{"formula": "reaction AlH2(hfac)* → AlH(hfac)* + H* on Al/Cu-terminated θ-CuAl2(101)", "case": "hfac: hexafluoroacetylacetonate", "xc": "rev-vdW-DF2", "remark": "the barrier may be too low, as DFT didn't follow the whole path", "d(Al–H) at the transition state for the bond being cleaved [Å]": 2.12, "magnitude of the TS imaginary frequency with the slab atoms held fixed [1/cm]": 134, "net Bader charge of the adsorbate at the transition state [e]": -1.35, "ZPE correction to the forward barrier [eV]": -0.05}
{"formula": "the reaction AlH3Cl* + NiCl* → AlH2Cl* + NiHCl* on Al-terminated Ni2Al3(10-11)", "xc": "rev-vdW-DF2", "d(Al–H) at the transition state for the bond being cleaved [Å]": 2.63, "length of the forming H-Ni bond in the transition state [Å]": 1.69, "magnitude of the TS imaginary frequency with the slab atoms held fixed [1/cm]": 74, "ZPE correction to the forward barrier [eV]": -0.08}
{"formula": "the reaction AlH2* → AlH* + H* on Al-terminated NiAl(100)", "xc": "rev-vdW-DF2", "d(Al–H) at the transition state for the bond being cleaved [Å]": 2.90, "magnitude of the TS imaginary frequency with the slab atoms held fixed [1/cm]": 418, "net Bader charge of the adsorbate at the transition state [e]": -1.15, "ZPE correction to the forward barrier [eV]": -0.04}
{"formula": "reaction AlH3(N(CH3)3)* → AlH2(N(CH3)3)* + H* on Al/Ir-terminated IrAl(110) precovered with 3.9 Al per nm²", "case": "slab cell with a surface area of 1.02 nm²", "xc": "rev-vdW-DF2", "remark": "the barrier may be far too high, as the path may not begin at the reactant's lowest pose; the saddle has no imaginary mode on a rigid slab; an earlier saddle may be higher", "d(Al–H) at the transition state for the bond being cleaved [Å]": 2.32, "net Bader charge of the adsorbate at the transition state [e]": -1.20, "ZPE correction to the forward barrier [eV]": -0.08}